Computed values

Task: estimate the MACE-MPA-0 (machine-learned potential) result for Ba2TiRuO6 (space group Fm-3m) (sheared by +1.5% between the [110] and [001] axes).
Answer: energy relative to the unstrained cell 0.855 meV/atom and shear stress 1.381 GPa

Experimentally, Si (Fd-3m) has a bulk modulus of 99.2 GPa.
Task: estimate the r2SCAN result for hexagonal diamond Si (space group P63/mmc).
Answer: bulk modulus 97 GPa

Task: estimate the PBEsol result for PtCo3SnS2 (space group R-3m) (uniaxially strained by +1.6% along [0001]).
Answer: calculated band gap 0.00 eV

Task: estimate the EAM (force field) result for CuNi (space group P4/mmm).
Answer: volume 11.4 Å³ per atom

Q: What does PBE+U give for FeVCrO4 (space group Imma)?
A: The volume is 11.3 Å³ per atom.

Task: estimate the LDA result for LiBiSbCl (space group R3m) (under an applied pressure of 1 GPa).
Answer: mean electron mass 0.25 electron masses

Task: estimate the PBE result for Al6N5As (space group Cm).
Answer: density of states within about 0.4 eV of the Fermi level 0.021 states/eV per atom

Task: estimate the PBE+D3(BJ) result for Pb3SiGe4 (space group P3m1).
Answer: density of states within about 0.2 eV of the Fermi level 0.126 states/eV per atom